crystal, space group, system, functional, result
(001)-oriented Li2PdCl6 surface, "C2/m, monoclinic", -, "HSE06, with the vacuum from r²SCAN+rVV10", "IP (HSE06) 8.76 eV; E_vac − E_CBM (HSE06, most stable face) 6.04 eV"
(100)-oriented GaSbO4 surface, "I41md, tetragonal", -, "HSE06, with the vacuum from r²SCAN+rVV10", IP (HSE06) 9.13 eV; electron affinity χ calculated with HSE06 6.22 eV
(101)-oriented In2ZrBr6 surface, "P4/mnc, tetragonal", against: TiO2, "HSE06, with the vacuum from r²SCAN+rVV10", IP (HSE06) 6.72 eV; electron affinity χ calculated with HSE06 3.87 eV
(11-20)-oriented rhombohedral LaAlO3 surface, "R-3c, rhombohedral", against: InP, "HSE06, with the vacuum from r²SCAN", IP (HSE06) 7.48 eV; electron affinity χ calculated with HSE06 2.17 eV
chalcopyrite CuAlSe2, I-42d, "(110) surface, against: water", "HSE06, with the vacuum from r²SCAN+rVV10", IP (HSE06) 5.97 eV; electron affinity χ calculated with HSE06 3.49 eV
(010)-oriented BaHg2CdS4 surface, "I222, orthorhombic", -, "HSE06, with the vacuum from r²SCAN+rVV10", IP (HSE06) 7.14 eV; electron affinity χ calculated with HSE06 4.77 eV
PbSnGe2S4, Pm, (201) surface, "HSE06, with the vacuum from r²SCAN+rVV10", "IP (HSE06) 5.17 eV; E_vac − E_CBM (HSE06, most stable face) 3.79 eV"
CuAlTeSe, I212121, (101) surface, "HSE06, with the vacuum from r²SCAN+rVV10", "IP (HSE06) 5.67 eV; E_vac − E_CBM (HSE06, most stable face) 3.74 eV"
Nb2MoO6(SeO3)(SeO4), "C2, monoclinic", (001) surface, "HSE06, with the vacuum from r²SCAN+rVV10", "IP (HSE06) 9.83 eV; E_vac − E_CBM (HSE06, most stable face) 5.73 eV"
(010)-oriented BiCdO2I surface, "Amm2, orthorhombic", against: water, "HSE06, with the vacuum from r²SCAN+rVV10", IP (HSE06) 5.88 eV; electron affinity χ calculated with HSE06 3.18 eV